Calculated properties

| Formula | Symmetry | Method | Remark | Result |
|---|---|---|---|---|
| MgMo6Se8 | R-3 | r2SCAN | - | D_calc 6.61 g/cm^3; cohesive energy 4.39 eV per atom; density of states at the Fermi level 0.548 per eV per atom |
| Ti₅NiSb₃ | P6₃/mcm | r2SCAN | the magnetic order is undecided | net magnetization 0.00 μ_B/atom |
| RbFe(CO₃)₂ | P-42₁m | r2SCAN | - | maximum magnetic moment on an individual atom 3.78 μ_B; magnetization 0.00 T; ferromagnetic stabilization energy relative to the lowest competing magnetic order -47 meV per magnetic atom |
| ReIr₃ | R-3 | r2SCAN | - | bulk elastic modulus 390 GPa |
| Mg₃MnTe₄ | Amm2 | r²SCAN+rVV10 | - | maximum magnetic moment on an individual atom 4.39 μ_B; magnetization 0.00 T; ferromagnetic stabilization energy relative to the lowest competing magnetic order -27 meV per magnetic atom |
| Ti₄FeSi₃ | I4/mcm | r2SCAN | - | ΔH_f -0.73 eV per atom |
| FeCo3B4 | Pmm2 | r2SCAN | - | volume per atom 7.7 Å³/atom |
| SrAl2O4 | P6322 | r²SCAN+U | - | D_calc 3.49 g/cm^3; formation energy with respect to competing phases 44 meV per atom |